DFT results

4H-copper (space group P6_3/mmc) was studied in PBE+D3, where its electronic density of states near the Fermi level (within about 0.2 eV) equals 0.318 states/eV per atom and its Fermi velocity averaged over the Fermi surface equals 9.657 10⁵ m/s.

The (110) surface of KHg2 (space group Imma) (thickness t = 4.3 Å) was studied in DFT-r2SCAN (remark: doubtful), where its electronic density of states near the Fermi level (within about 0.2 eV) equals 0.607 states/eV per atom.

The (010) surface of Ni2GeSi (space group P21/m) (5.1 Å film) was studied in DFT-PBEsol (remark: doubtful: the k-mesh, or the interpolation on it, may be too coarse), where its electronic density of states near the Fermi level (within about 0.2 eV) equals 0.462 states/eV per atom.

Within DFT-r2SCAN, a (111) thin film of AuCu3 (about 11 Å thick, with palladium in place of the outermost copper) (remark: doubtful) is found to have an electronic density of states near the Fermi level (within about 0.2 eV) of 0.432 states/eV per atom.

The (010) surface of Ru2Pt (space group Immm) (5.7 Å film) was studied in DFT-PBE, where its electronic density of states near the Fermi level (within about 0.2 eV) equals 1.469 states/eV per atom.

The (110) surface of TaVC2 (space group P4/mmm) (thickness t = 6.5 Å) was studied in PW91, where its electronic density of states near the Fermi level (within about 0.2 eV) equals 0.647 states/eV per atom.

Within DFT (LDA), the (100) surface of TaWO4 (space group Cmmm) (thickness t = 10.5 Å) (remark: doubtful) is found to have an electronic density of states near the Fermi level (within about 0.2 eV) of 0.457 states/eV per atom.

Within DFT-PBE, the (110) surface of TaTiAl8 (space group P2/m) (thickness t = 7.6 Å) is found to have an electronic density of states near the Fermi level (within about 0.2 eV) of 0.564 states/eV per atom.

A (101) thin film of dihafnium silicide (Hf2Si) (about 10 Å thick, with germanium in place of the outermost silicon) was studied in DFT (LDA), where its electronic density of states near the Fermi level (within about 0.2 eV) equals 0.635 states/eV per atom.

Within DFT-PBEsol, the (100) surface of Ni3Sn2 (space group Pnma) (7.1 Å film) is found to have an electronic density of states near the Fermi level (within about 0.2 eV) of 0.769 states/eV per atom.

A (110) thin film of IrCoAl2 (about 8 Å thick, with platinum in place of the outermost aluminum) was studied in DFT-PBE, where its electronic density of states near the Fermi level (within about 0.2 eV) equals 1.165 states/eV per atom, its spin polarisation of the electronic states near the Fermi level equals -38.84 % and its largest local spin magnetic moment μ_spin equals 1.273 μB.

Within DFT-PBEsol, the (10-10) surface of hafnium nitride (HfN) (space group P6_3/mmc) (thickness t = 10.8 Å) is found to have an electronic density of states near the Fermi level (within about 0.2 eV) of 0.381 states/eV per atom.

Within r2SCAN+SOC, the (10-10) surface of MoNbAs2 (space group P-3m1) (11.5 Å film) is found to have an electronic density of states near the Fermi level (within about 0.2 eV) of 0.518 states/eV per atom.

Within DFT-PBE, the (001) surface of Co2Cu (space group P2/m) (18.2 Å film) is found to have an electronic density of states near the Fermi level (within about 0.2 eV) of 1.048 states/eV per atom, a spin polarisation of the electronic states near the Fermi level of -70.39 % and a largest local spin magnetic moment μ_spin of 1.718 μB.

The (11-20) surface of WSiC2 (space group P3m1) (thickness t = 6.2 Å) was studied in DFT-PBE, where its electronic density of states near the Fermi level (within about 0.2 eV) equals 0.279 states/eV per atom.

Within DFT-r2SCAN, the (100) surface of SrCu2O3 (space group Pmmn) (6.0 Å film) (remark: doubtful) is found to have an electronic density of states near the Fermi level (within about 0.2 eV) of 0.583 states/eV per atom.

Within DFT-PBEsol, the (100) surface of TiAu2 (space group I4/mmm) (thickness t = 8.5 Å) is found to have an electronic density of states near the Fermi level (within about 0.2 eV) of 0.862 states/eV per atom, a spin polarisation of the electronic states near the Fermi level of 35.39 % and a largest local spin magnetic moment μ_spin of 0.928 μB.

Within DFT-PBE, the (10-10) surface of ZrMoP (space group P-62m) (thickness t = 11.9 Å) (remark: doubtful) is found to have an electronic density of states near the Fermi level (within about 0.2 eV) of 0.560 states/eV per atom.

A (110) thin film of AuInSn2 (roughly 7 angstroms thick, using the ordered phase's crystallographic axes, outermost indium atoms replaced by copper) was studied in DFT-PBEsol (remark: doubtful), where its electronic density of states near the Fermi level (within about 0.2 eV) equals 0.560 states/eV per atom.

The (11-20) surface of Ru2PtNi (space group P3m1) (thickness t = 5.4 Å) was studied in DFT (LDA), where its electronic density of states near the Fermi level (within about 0.2 eV) equals 1.516 states/eV per atom.

Within rev-vdW-DF2, an ultrathin sheet of hafnium ditelluride (HfTe2) (space group P-3m1) (layer number N = 1) is found to have an electronic density of states near the Fermi level (within about 0.2 eV) of 0.189 states/eV per atom.

Within DFT-PBE, the (100) surface of FeB-type TiSi (space group Pnma) (9.7 Å film) is found to have an electronic density of states near the Fermi level (within about 0.2 eV) of 0.553 states/eV per atom.

Within optB86b-vdW, α-Ta2C (space group P-3m1) is found to have an electronic density of states near the Fermi level (within about 0.2 eV) of 0.240 states/eV per atom and a Fermi velocity averaged over the Fermi surface of 4.517 10⁵ m/s.

Within DFT-PBE, a (11-20) thin film of AgAl (about 9 Å thick, with gallium in place of the outermost aluminum) (remark: doubtful) is found to have an electronic density of states near the Fermi level (within about 0.2 eV) of 0.314 states/eV per atom.

The (101) surface of L10 NiFe (thickness t = 6.1 Å) was studied in DFT-PBEsol, where its electronic density of states near the Fermi level (within about 0.2 eV) equals 0.916 states/eV per atom, its spin polarisation of the electronic states near the Fermi level equals -63.44 % and its largest local spin magnetic moment μ_spin equals 2.739 μB.

Within rev-vdW-DF2, the (100) surface of NbTi (space group Cmmm) (thickness t = 9.7 Å) is found to have an electronic density of states near the Fermi level (within about 0.2 eV) of 1.455 states/eV per atom.

TiCrC2 (space group R-3m) was studied in DFT (LDA), where its electronic density of states near the Fermi level (within about 0.2 eV) equals 0.495 states/eV per atom and its Fermi velocity averaged over the Fermi surface equals 2.823 10⁵ m/s.

beta1-NiZn was studied in DFT-PBE, where its electronic density of states near the Fermi level (within about 0.2 eV) equals 0.313 states/eV per atom.

AlCu (space group R-3m) was studied in DFT (LDA), where its electronic density of states near the Fermi level (within about 0.2 eV) equals 0.302 states/eV per atom and its Fermi velocity averaged over the Fermi surface equals 9.914 10⁵ m/s.

Within DFT (LDA), the (100) surface of Mo3B2 (space group P4/mbm) (thickness t = 12.0 Å) is found to have an electronic density of states near the Fermi level (within about 0.2 eV) of 0.563 states/eV per atom.

The (10-11) surface of rhombohedral bismuth (space group R-3m) (thickness t = 15.1 Å) was studied in DFT-PBE (remark: doubtful), where its electronic density of states near the Fermi level (within about 0.2 eV) equals 0.237 states/eV per atom.

Within DFT-PBE, SiWO4 (space group Cmmm) is found to have an electronic density of states near the Fermi level (within about 0.2 eV) of 0.293 states/eV per atom.